Computed values

MgHf2Ni4Al [P-3m1]
functional: DFT (r2SCAN)
lattice constant a: 4.115 Å
lattice constant c: 7.962 Å
density: 9.146 g/cm³
mean distance to the nearest neighbour: 2.520 Å
shortest distance between two atoms: 2.473 Å

intermetallic NiCuAl$_{3}$(11$\bar{2}$0) surface [R3m], film 5.5 angstroms in thickness
functional: hybrid DFT (HSE06)
remark: doubtful: it includes the strain energy of another functional's geometry
surface energy: 1.4 J/m²